{"formula": "rock salt lead(II) selenide", "case": "Se-site Cl (Cl_Se), atoms exchanged with reservoirs of the pure elements", "xc": "rev-vdW-DF2 with HSE06 band edges", "remark": "not checked against measurements", "formation energy with Fermi level in mid gap [eV]": -0.88, "most stable charge with Fermi level in mid gap [e]": 1}
{"formula": "ordered Mg0.125Zn0.875Se", "sg": "F-43m", "case": "Zn-site Ni (Ni_Zn), ordered alloy, 24g, 4 Se first neighbours averaging 2.46 Å, elemental-reservoir limit with zero chemical potential offsets", "xc": "r2SCAN with HSE06 band edges", "remark": "not checked against measurements", "formation energy with Fermi level in mid gap [eV]": 1.50, "most stable charge with Fermi level in mid gap [e]": 0.00}
{"formula": "tellurobismuthite (bismuth(III) telluride)", "case": "Te-site H (H_Te), site 6c, coordination Bi ×3, Te ×2, d_avg = 3.36 Å, μi = μi(pure element)", "xc": "HSE06", "remark": "not checked against measurements", "formation energy with Fermi level in mid gap [eV]": 1.58, "most stable charge with Fermi level in mid gap [e]": 1, "formation energy with Fermi level at valence band top (charge +1) [eV]": 1.15, "formation energy with Fermi level at valence band top (charge -3) [eV]": 3.63}
{"formula": "BN", "sg": "F-43m", "case": "Au on B's site, with the pure elements as reservoirs", "xc": "rev-vdW-DF2 with HSE06 band edges", "remark": "not converged with the cell's size; not checked against measurements", "formation energy with Fermi level in mid gap [eV]": 14.47, "most stable charge with Fermi level in mid gap [e]": -1}
{"formula": "luzonite Ga0.75Al0.25As", "case": "Ti interstitial (Ti_i), chemically ordered alloy, elemental reservoirs (Δμi = 0 for all species)", "xc": "rev-vdW-DF2 with HSE06 band edges", "remark": "a lower state may be missing; not checked against measurements", "formation energy with Fermi level in mid gap [eV]": 1.72, "most stable charge with Fermi level in mid gap [e]": 1}
{"formula": "Al4Sb3As", "sg": "P-43m", "case": "N on Sb's site, an ordered alloy, with the pure elements as reservoirs", "xc": "rev-vdW-DF2 with HSE06 band edges", "remark": "not checked against measurements", "formation energy with Fermi level in mid gap [eV]": -0.48, "most stable charge with Fermi level in mid gap [e]": 0.00}
{"formula": "cubic Y2O3", "sg": "Ia-3", "case": "interstitial Ni, with the pure elements as reservoirs", "xc": "r2SCAN with HSE06 band edges", "remark": "a lower state may be missing; not checked against measurements", "formation energy with Fermi level in mid gap [eV]": 2.50, "most stable charge with Fermi level in mid gap [e]": 1}
{"formula": "ordered Mg0.25Zn0.75Se", "sg": "P-43m", "case": "Zn-site Ga (Ga_Zn), chemically ordered alloy, elemental reservoirs (Δμi = 0 for all species)", "xc": "rev-vdW-DF2 with HSE06 band edges", "remark": "not checked against measurements", "formation energy with Fermi level in mid gap [eV]": 0.26, "most stable charge with Fermi level in mid gap [e]": 1}
{"formula": "rhombohedral lanthanum aluminum oxide", "case": "La-site Si (Si_La), atoms exchanged with reservoirs of the pure elements", "xc": "HSE06", "remark": "a hybrid suits this metal reservoir poorly; not checked against measurements", "formation energy with Fermi level in mid gap [eV]": 5.80, "most stable charge with Fermi level in mid gap [e]": 1, "formation energy with Fermi level at valence band top (charge +1) [eV]": 3.06, "formation energy with Fermi level at valence band top (charge -1) [eV]": 10.27}
{"formula": "ordered Mg0.5Zn0.5Se", "sg": "P-4m2", "case": "Mg-site Au (Au_Mg), chemically ordered alloy, elemental reservoirs (Δμi = 0 for all species)", "xc": "HSE06", "remark": "a lower state may be missing; not checked against measurements", "formation energy with Fermi level in mid gap [eV]": 3.47, "most stable charge with Fermi level in mid gap [e]": -1, "formation energy with Fermi level at valence band top (charge +1) [eV]": 3.45, "formation energy with Fermi level at valence band top (charge 0) [eV]": 3.84, "formation energy with Fermi level at valence band top (charge -1) [eV]": 4.94}
{"formula": "1T-hafnium disulphide", "sg": "P-3m1", "case": "Ti interstitial (Ti_i), atoms exchanged with reservoirs of the pure elements", "xc": "r2SCAN+rVV10 with HSE06 band edges", "remark": "a lower state may be missing; not checked against measurements", "formation energy with Fermi level in mid gap [eV]": -2.42, "most stable charge with Fermi level in mid gap [e]": 2}
{"formula": "rhombohedral Bi2Se3", "case": "Al on Bi's site, with the pure elements as reservoirs", "xc": "r2SCAN+rVV10 with HSE06 band edges", "remark": "not checked against measurements", "formation energy with Fermi level in mid gap [eV]": -0.83, "most stable charge with Fermi level in mid gap [e]": 0.00}